Simulation summary

formula & symmetry & case & theory & remark & result & lab value \\
\hline
rhombohedral ZnCo3Ca2 & No. 166 & - & DFT (PBEsol) & without LO-TO splitting & ω_max(Γ) 240 1/cm & - \\
FeAuF6 & R-3 & - & DFT (PBEsol) & - & mean atomic volume 14.7 Å3/atom & - \\
monoclinic ZrHfS3Se & No. 6 & +1% uniaxial strain parallel to [001] & PET-OMat-S+D3(BJ) (machine-learned potential) & - & mean atomic volume 22.6 Å3/atom & - \\
BaCaPd4Zn4 & Cmmm & - & r2SCAN meta-GGA & - & mean atomic volume 20.0 Å3/atom & - \\
rhombohedral PdNaCsH2 & No. 160 & - & HSE06 hybrid DFT & - & mean atomic volume 26.6 Å3/atom & - \\
orthorhombic Pd8NbTi3 & No. 71 & - & WC & - & D(E) averaged from about 0.4 eV below to about 0.4 eV above E_F 0.589 states/eV per atom & - \\
tetragonal CrCs2F5 & No. 123 & - & HSE06 hybrid DFT & - & formation energy -3.04 eV/atom & - \\
WPt5 & P-62m & +2% uniaxial strain along [1-100] & SevenNet-0 (machine-learned potential) & - & E_strained − E_unstrained 2.945 meV atom⁻¹; uniaxial stress (+ tensile, − compressive) 2.754 GPa & - \\
orthorhombic CdAu2SiS4 & No. 31 & - & DFT (PBEsol) & - & lowest zone-centre optic mode frequency (negative when imaginary) 14.30 1/cm; average electronic part of the relative permittivity 8.150; directionally averaged long-wavelength refractive index 2.855 & - \\
rhombohedral PdCaH6 & No. 166 & - & LDA (VWN) & - & calculated direct band gap 2.474 eV & - \\
tetragonal SnPt2 & No. 139 & - & HSE12 & - & D(E) averaged from about 0.2 eV below to about 0.2 eV above E_F 0.271 states/eV per atom; mean carrier speed at the Fermi energy 13.06 10⁵ m/s & - \\
ErAuCu4 & F-43m & -1.2% biaxial strain in the (001) plane & rMS-RPBEl & doubtful: the run may have ended in a false, metastable or unconverged electronic or spin state & D(E) averaged from about 0.2 eV below to about 0.2 eV above E_F 1.249 states/eV per atom; DOS spin polarization near E_F -54.15 %; highest spin magnetic moment among all atomic sites 2.614 Bohr magnetons & - \\
orthorhombic MoHfGe & No. 62 & (010)-plane biaxial strain: +1%, cell clamped out of plane & SevenNet-0 (machine-learned potential) & without LO-TO splitting & ω_max(Γ) 228 1/cm & - \\
rhombohedral Zn2HgMg2Te5 & No. 160 & under 2 GPa pressure & HSE06 hybrid DFT & - & mean atomic volume 30.8 Å3/atom & - \\
orthorhombic Pb2PtCaO6 & No. 65 & under 2.5 GPa pressure & HSE06 hybrid DFT & - & mean atomic volume 13.6 Å3/atom & - \\
monoclinic AgLiAsCl6 & No. 5 & - & SevenNet-l3i5 (machine-learned potential) & - & lowest zone-centre optic mode frequency (negative when imaginary) 38.95 1/cm & - \\
orthorhombic Nb3B4 & No. 71 & +1.5% shear, axes [010] and [001] & r2SCAN meta-GGA & - & mean nearest-neighbour distance 2.066 Å; shortest B–X distance (X in the first shell) 1.809 Å; longest B–neighbour distance in the first coordination sphere 1.842 Å & - \\
monoclinic Ti3ZrSi4 & No. 8 & - & vdW-DF-cx & - & D(E) averaged from about 0.2 eV below to about 0.2 eV above E_F 0.382 states/eV per atom & - \\
tetragonal NaRbS & No. 129 & +1% uniaxial strain parallel to [001] & DFT-LDA & - & calculated direct band gap 2.425 eV & - \\
orthorhombic CaSr2BaSe4 & No. 65 & +0.75% isotropic strain within the (010) plane & DFT (PBEsol) & without LO-TO splitting & ω_max(Γ) 191 1/cm & - \\
tetragonal Sc2Sr3O5S & No. 123 & (001)-plane biaxial strain: +2.25%, cell clamped out of plane & DFT (PBEsol) & - & E_strained − E_unstrained 13.42 meV atom⁻¹; direction-averaged in-plane stress σ_ip (positive for tension) 5.710 GPa & - \\
tetragonal Al3NiRu4Ti2 & No. 99 & - & DFT (PBEsol) & - & c33 367.1 GPa; c44 90.89 GPa; Poisson's ratio (Hill) 0.287; longitudinal wave speed c_L in a polycrystal 6.667 km/s; transverse sound velocity v_t of the polycrystalline aggregate 3.642 km/s; Debye temperature derived from elastic moduli 509.5 K & - \\
tetragonal ZnCu2I4 & No. 111 & - & DFT (PBEsol) & - & reciprocal of the direction-averaged inverse hole effective mass 0.537 m_e; shear modulus (VRH average) 13.73 GPa; E_Hill 35.39 GPa; c11 39.29 GPa; c12 21.54 GPa & - \\
rock-salt GaN & Fm-3m & - & WC & - & calculated direct band gap 2.749 eV & GaN (wurtzite, P63mc): band gap 3.42 eV \\
SrMgAlNbO6 & F-43m & - & HLE17 & - & 50th-percentile optical transition energy 8.439 eV & - \\
RhIn2 & Fm-3m & - & DFT-LDA & doubtful: it includes the strain energy of another functional's geometry & total-energy difference E − E_I4/mcm 43.68 meV atom⁻¹ & - \\
tetragonal ZnSrBa2 & No. 123 & - & r2SCAN meta-GGA & - & calculated bandgap 0.00 eV & - \\
cubic InCuNiNb & No. 216 & - & DFT-LDA & - & D(E) averaged from about 0.2 eV below to about 0.2 eV above E_F 0.551 states/eV per atom; mean carrier speed at the Fermi energy 3.733 10⁵ m/s & - \\
hexagonal Ni6TaSi4 & No. 187 & - & HSE06 hybrid DFT & - & formation energy -0.57 eV/atom & - \\
W2B & I4/mcm & +0.75% biaxial strain in the (110) plane & r2SCAN meta-GGA & - & D(E) averaged from about 0.2 eV below to about 0.2 eV above E_F 0.528 states/eV per atom; E_strained − E_unstrained 2.589 meV atom⁻¹; direction-averaged in-plane stress σ_ip (positive for tension) 4.604 GPa & - \\
3R-WSe2 & - & +0.5% isotropic strain within the (0001) plane & rev-vdW-DF2 & - & E_strained − E_unstrained 0.528 meV atom⁻¹; direction-averaged in-plane stress σ_ip (positive for tension) 1.093 GPa & - \\
trigonal Be2HgCdTe4 & No. 156 & - & PET-MAD-S 1.6 (machine-learned potential) & - & formation energy -0.34 eV/atom & - \\